First-principles data

PBEsol on HSE06 geometries run on 4H-SiC in P63mc, C on Si's site next to Cl on C's site, 4H polytype, charge 0, spin 1/2, on the hexagonal site of C and the quasi-cubic site of Si, about Cs symmetry, nucleus: C with 4 Si at 1.83 to 1.89 Å, 1.83 Å from the atom with the most spin finished: isotropic ¹³C hyperfine coupling a = 25.7 MHz, axial ¹³C hyperfine coupling b (A∥ = a + 2b) = 1.76 MHz, net spin on the atom (in its Voronoi cell) = 0.030 electrons
DD-PBE0 on HSE06 geometries run on cubic C in Fd3̄m, antimony substitutional, charge 0, spin 1/2, about C3v symmetry, nucleus: C with 4 C at 1.54 to 1.55 Å, 6.13 Å from the atom with the most spin (remark: the cell is far too small for this state) finished: isotropic ¹³C hyperfine coupling a = 36.2 MHz, axial ¹³C hyperfine coupling b (A∥ = a + 2b) = 0.04 MHz, net spin on the atom (in its Voronoi cell) = 0.006 electrons